Computed values

- B1 MgO, oxygen self-interstitial, charge -2, Td symmetry, atom: the defect's O, with 4 Mg as neighbours: DFT-r2SCAN Einstein wavenumber ν̃_E in the stiffest direction with the remaining atoms held fixed 687 cm-1, single-atom vibrational frequency along the axis of intermediate stiffness with all other atoms frozen 686 cm-1, Einstein-oscillator wavenumber ν̃_E for one atom vibrating along its axis of smallest force constant in an otherwise rigid lattice 683 cm-1
- hexagonal La₂O₃, defect pair of a nitrogen substitutional on oxygen and a nitrogen substitutional on oxygen, charge +3, at a 4-fold site of O, C2h symmetry, atom: one of the defect's two N, with 1 N and 4 La as neighbours: DFT-r2SCAN Einstein wavenumber ν̃_E in the stiffest direction with the remaining atoms held fixed 1336 cm-1, single-atom vibrational frequency along the axis of intermediate stiffness with all other atoms frozen 391 cm-1, Einstein-oscillator wavenumber ν̃_E for one atom vibrating along its axis of smallest force constant in an otherwise rigid lattice 205 cm-1
- 4H-SiC [P63mc], interstitial C next to interstitial O, 4H polytype, charge -1, Cs symmetry, atom: the defect's O, with 1 C and 3 Si as neighbours: DFT-r2SCAN Einstein wavenumber ν̃_E in the stiffest direction with the remaining atoms held fixed 760 cm-1, single-atom vibrational frequency along the axis of intermediate stiffness with all other atoms frozen 580 cm-1, Einstein-oscillator wavenumber ν̃_E for one atom vibrating along its axis of smallest force constant in an otherwise rigid lattice 560 cm-1
- molybdenite (MoS₂) [P6₃/mmc], defect pair of a carbon substitutional on sulfur and a fluorine substitutional on sulfur, 2H polytype, at the measured lattice, charge 0, C3v symmetry, atom: the defect's F, with 3 Mo and 1 C as neighbours: DFT-r2SCAN Einstein wavenumber ν̃_E in the stiffest direction with the remaining atoms held fixed 375 cm-1, single-atom vibrational frequency along the axis of intermediate stiffness with all other atoms frozen 194 cm-1, Einstein-oscillator wavenumber ν̃_E for one atom vibrating along its axis of smallest force constant in an otherwise rigid lattice 191 cm-1
- α-GaN, defect pair of a silicon substitutional on gallium and a gallium vacancy, charge -1, C1 symmetry, atom: the defect's Si, with 4 N as neighbours: DFT-r2SCAN (remark: the defect has a further local mode, which wasn't calculated) Einstein wavenumber ν̃_E in the stiffest direction with the remaining atoms held fixed 615 cm-1, single-atom vibrational frequency along the axis of intermediate stiffness with all other atoms frozen 519 cm-1, Einstein-oscillator wavenumber ν̃_E for one atom vibrating along its axis of smallest force constant in an otherwise rigid lattice 499 cm-1
- zinc-blende GaP, defect pair of a nitrogen substitutional on phosphorus and an oxygen substitutional on phosphorus, charge 0, Cs symmetry, atom: the defect's O, with 3 Ga as neighbours: DFT-r2SCAN Einstein wavenumber ν̃_E in the stiffest direction with the remaining atoms held fixed 421 cm-1, single-atom vibrational frequency along the axis of intermediate stiffness with all other atoms frozen 402 cm-1, Einstein-oscillator wavenumber ν̃_E for one atom vibrating along its axis of smallest force constant in an otherwise rigid lattice 238 cm-1
- BN [F-43m], interstitial B, charge +3, Td symmetry, atom: the defect's B, with 4 N and 6 B as neighbours: PBEsol at r2SCAN's lattice Einstein wavenumber ν̃_E in the stiffest direction with the remaining atoms held fixed 809 cm-1
- β-Ga2O3 [C2/m], Na on Ga's site, charge -2, at a 6-fold site of Ga, Cs symmetry, atom: the defect's Na, with 6 O as neighbours: HSE06 at r2SCAN's lattice largest wavenumber from the one-atom partial Hessian (rest of the 80-site supercell frozen, one k-point) 344 cm-1
- cubic diamond (C), defect pair of a substitutional tin atom and an interstitial hydrogen atom, charge +1, nearly C3v symmetry, atom: the defect's H, with 1 C as neighbours: DFT-r2SCAN Einstein wavenumber ν̃_E in the stiffest direction with the remaining atoms held fixed 3216 cm-1, single-atom vibrational frequency along the axis of intermediate stiffness with all other atoms frozen 1351 cm-1, Einstein-oscillator wavenumber ν̃_E for one atom vibrating along its axis of smallest force constant in an otherwise rigid lattice 1301 cm-1
- alpha-quartz SiO₂ [P3₂21], defect pair of an aluminum substitutional on silicon and a sulfur substitutional on oxygen, charge +2, C1 symmetry, atom: the defect's Al, with 4 O and 1 Si as neighbours: PBEsol at r2SCAN's lattice Einstein wavenumber ν̃_E in the stiffest direction with the remaining atoms held fixed 633 cm-1
- wurtzite AlN, defect pair of a hafnium substitutional on aluminum and the nitrogen self-interstitial, charge +1, C1 but nearly Cs symmetry, atom: the defect's N, with 1 N, 2 Al and 1 Hf as neighbours: DFT-r2SCAN (remark: the structure changed as it relaxed) Einstein wavenumber ν̃_E in the stiffest direction with the remaining atoms held fixed 984 cm-1, single-atom vibrational frequency along the axis of intermediate stiffness with all other atoms frozen 573 cm-1, Einstein-oscillator wavenumber ν̃_E for one atom vibrating along its axis of smallest force constant in an otherwise rigid lattice 438 cm-1
- HfO₂ [Pca2₁], defect pair of a carbon substitutional on oxygen and a nitrogen substitutional on oxygen, charge +1, at a 4-fold site of O, C1 symmetry, atom: the defect's C, with 1 N, 4 Hf and 2 O as neighbours: DFT-r2SCAN Einstein wavenumber ν̃_E in the stiffest direction with the remaining atoms held fixed 1019 cm-1, single-atom vibrational frequency along the axis of intermediate stiffness with all other atoms frozen 701 cm-1, Einstein-oscillator wavenumber ν̃_E for one atom vibrating along its axis of smallest force constant in an otherwise rigid lattice 390 cm-1
- zinc-blende CdTe [F-43m], Ag on Cd's site next to P on Te's site, charge -1, C3v symmetry, atom: the defect's P, with 1 Ag and 3 Cd as neighbours: DFT-r2SCAN (remark: a nearby empty level may soften the modes too much) Einstein wavenumber ν̃_E in the stiffest direction with the remaining atoms held fixed 266 cm-1, single-atom vibrational frequency along the axis of intermediate stiffness with all other atoms frozen 259 cm-1, Einstein-oscillator wavenumber ν̃_E for one atom vibrating along its axis of smallest force constant in an otherwise rigid lattice 219 cm-1
- HfSiO₄ [I4₁/amd], defect pair of a silicon antisite on the hafnium site and an oxygen vacancy, charge -1, C1 symmetry, atom: the defect's Si, with 3 O as neighbours: HSE06 at r2SCAN's lattice Einstein wavenumber ν̃_E in the stiffest direction with the remaining atoms held fixed 470 cm-1
- alpha-Al₂O₃, sodium substitutional on aluminum, charge +1, C3 symmetry, atom: the defect's Na, with 6 O as neighbours: HSE06 at r2SCAN's lattice (remark: the ground state's spin is unsure) Einstein wavenumber ν̃_E in the stiffest direction with the remaining atoms held fixed 338 cm-1
- rhombohedral LaAlO3 [R-3c], interstitial H next to interstitial H, charge +2, Ci symmetry, atom: one of the defect's two H, with 1 O and 2 La as neighbours: DFT-r2SCAN Einstein wavenumber ν̃_E in the stiffest direction with the remaining atoms held fixed 3316 cm-1, single-atom vibrational frequency along the axis of intermediate stiffness with all other atoms frozen 1132 cm-1, Einstein-oscillator wavenumber ν̃_E for one atom vibrating along its axis of smallest force constant in an otherwise rigid lattice 707 cm-1
- zinc-blende GaAs, defect pair of an arsenic vacancy and an interstitial hydrogen atom, charge 0, Cs symmetry, atom: the defect's H, with 1 Ga as neighbours: DFT-r2SCAN (remark: the cell may be too small) Einstein wavenumber ν̃_E in the stiffest direction with the remaining atoms held fixed 1787 cm-1, single-atom vibrational frequency along the axis of intermediate stiffness with all other atoms frozen 525 cm-1, Einstein-oscillator wavenumber ν̃_E for one atom vibrating along its axis of smallest force constant in an otherwise rigid lattice 487 cm-1
- diamond cubic Si, defect pair of a substitutional sulfur atom and a substitutional selenium atom, charge 0, C3v symmetry, atom: the defect's S, with 3 Si as neighbours: HSE06 at r2SCAN's lattice largest wavenumber from the one-atom partial Hessian (rest of the 64-site supercell frozen, one k-point) 290 cm-1
- HfZrO₄ [Pc], defect pair of a tungsten substitutional on hafnium and the oxygen self-interstitial, polar orthorhombic phase, Hf and Zr in alternate (001) planes, charge 0, at a 3-fold site of O, C1 symmetry, atom: the defect's O, with 1 W, 7 O and 2 Zr as neighbours: DFT-r2SCAN Einstein wavenumber ν̃_E in the stiffest direction with the remaining atoms held fixed 721 cm-1, single-atom vibrational frequency along the axis of intermediate stiffness with all other atoms frozen 406 cm-1, Einstein-oscillator wavenumber ν̃_E for one atom vibrating along its axis of smallest force constant in an otherwise rigid lattice 357 cm-1
- alpha-quartz GeO₂ [P3₁21], defect pair of a nitrogen substitutional on oxygen and a nitrogen substitutional on oxygen, charge +1, C1 symmetry, atom: one of the defect's two N, with 1 N and 2 Ge as neighbours: DFT-r2SCAN Einstein wavenumber ν̃_E in the stiffest direction with the remaining atoms held fixed 872 cm-1, single-atom vibrational frequency along the axis of intermediate stiffness with all other atoms frozen 693 cm-1, Einstein-oscillator wavenumber ν̃_E for one atom vibrating along its axis of smallest force constant in an otherwise rigid lattice 302 cm-1
- α-SnO, defect pair of a fluorine substitutional on oxygen and a nitrogen substitutional on oxygen, charge 0, C2 symmetry, atom: the defect's N, with 4 Sn as neighbours: DFT-r2SCAN Einstein wavenumber ν̃_E in the stiffest direction with the remaining atoms held fixed 537 cm-1, single-atom vibrational frequency along the axis of intermediate stiffness with all other atoms frozen 492 cm-1, Einstein-oscillator wavenumber ν̃_E for one atom vibrating along its axis of smallest force constant in an otherwise rigid lattice 443 cm-1
- 2H-WSe₂, defect pair of a chlorine substitutional on selenium and a tantalum substitutional on tungsten, 2H polytype, at the measured lattice, charge 0, Cs symmetry, atom: the defect's Cl, with 2 W and 1 Ta as neighbours: DFT-r2SCAN Einstein wavenumber ν̃_E in the stiffest direction with the remaining atoms held fixed 281 cm-1, single-atom vibrational frequency along the axis of intermediate stiffness with all other atoms frozen 274 cm-1, Einstein-oscillator wavenumber ν̃_E for one atom vibrating along its axis of smallest force constant in an otherwise rigid lattice 269 cm-1
- diamond-cubic Ge [Fd3̄m], defect pair of a substitutional phosphorus atom and a substitutional phosphorus atom, at the measured lattice, charge 0, D3d symmetry, atom: one of the defect's two P, with 3 Ge and 1 P as neighbours: DFT-r2SCAN (remark: a nearby empty level may soften the modes too much; the cell may be too small; may depend on the cell's size and k-points) Einstein wavenumber ν̃_E in the stiffest direction with the remaining atoms held fixed 317 cm-1, single-atom vibrational frequency along the axis of intermediate stiffness with all other atoms frozen 317 cm-1, Einstein-oscillator wavenumber ν̃_E for one atom vibrating along its axis of smallest force constant in an otherwise rigid lattice 156 cm-1
- ZB InP, phosphorus self-interstitial, charge -1, C2 symmetry, atom: the defect's P, with 1 P and 2 In as neighbours: DFT-r2SCAN (remark: may depend on the cell's size and k-points) Einstein wavenumber ν̃_E in the stiffest direction with the remaining atoms held fixed 381 cm-1, single-atom vibrational frequency along the axis of intermediate stiffness with all other atoms frozen 303 cm-1, Einstein-oscillator wavenumber ν̃_E for one atom vibrating along its axis of smallest force constant in an otherwise rigid lattice 217 cm-1
- beta-Si₃N₄, sulfur substitutional on nitrogen, charge -3, C1 but nearly Cs symmetry, atom: the defect's S, with 2 Si and 1 N as neighbours: DFT-r2SCAN Einstein wavenumber ν̃_E in the stiffest direction with the remaining atoms held fixed 411 cm-1, single-atom vibrational frequency along the axis of intermediate stiffness with all other atoms frozen 379 cm-1, Einstein-oscillator wavenumber ν̃_E for one atom vibrating along its axis of smallest force constant in an otherwise rigid lattice 182 cm-1